With PBEsol, we obtain for the (10-10) ThRh2 surface (space group P63/mmc) (12.1 Å film) a N(E) within ~0.2 eV of EF of 0.617 states/eV per atom.
Calculations on the (11-20) surface of KSbO3 (space group R-3) (11.0 Å film) with PBE yield an average nearest-neighbor distance ⟨dNN⟩ of 2.121 Å, a slab thickness d between the centres of the outermost atoms of 10.86 Å and a separation of the closest pair of atoms of 1.875 Å.
With r²SCAN+rVV10, we obtain for a two-dimensional crystal of ZrSn2Se6 (space group C2/m) (2 layers) an electron affinity χ of 5.71 eV.
With PET-OMat-S (machine-learned potential), we obtain for a neutral Nb vacancy in TaNbN2 (space group Pmma) (32-atom cell, from the pure elements) an E_form of 1.11 eV.